Simulation summary

## C20H14N2O8 [P-1, no. 2], P = 8 GPa
PBEsol+D3(BJ) results
computed minimum direct band gap: 1.322 eV

## KAlS2 [C2]
mBEEF results
computed minimum direct band gap: 4.149 eV

## In3AlP3As [P3m1], -2.25% biaxial strain in the (0001) plane
DD-r2SCANH results
computed minimum direct band gap: 1.444 eV

## hexabromodisilane [R-3, no. 148]
r2SCANh results
computed minimum direct band gap: 5.404 eV

## In2Al4P5Sb [P3m1], +1.5% biaxial strain in the (10-10) plane, other dimensions held
hybrid DFT (HSE06) results
computed minimum direct band gap: 1.095 eV
energy relative to the unstrained structure: 5.886 meV/atom
average in-plane stress (σxx + σyy)/2 (tensile > 0): 2.603 GPa

## Zn5OTe4 [I-4]
evGW0@r2SCAN results
computed minimum direct band gap: 1.661 eV
median of the energy distribution of optical transitions: 5.343 eV

## Mg6SnO8 [Fm-3m], +1.5% biaxial strain in the (001) plane
r2SCAN0 results
computed minimum direct band gap: 6.614 eV

## Ca2MgMoO6 [P-1, no. 2], in the Sr2MgMoO6 lattice
WC results
computed minimum direct band gap: 2.250 eV

## CdSiSbAs [I212121, no. 24]
TASK results
computed minimum direct band gap: 1.024 eV

## Bi2Si3O9 [P63/m], +1.5% biaxial strain in the (10-10) plane
hybrid DFT (HSE06) results
computed minimum direct band gap: 5.097 eV

## lithium hexafluorostannate [P-31m, no. 162]
hybrid DFT (HSE06) results
computed minimum direct band gap: 7.611 eV

## Se2Br [C2/m, no. 12]
DFT (LDA) results
remark: doubtful: the gap is so narrow that the bands may be crossed or inverted
computed minimum direct band gap: 0.529 eV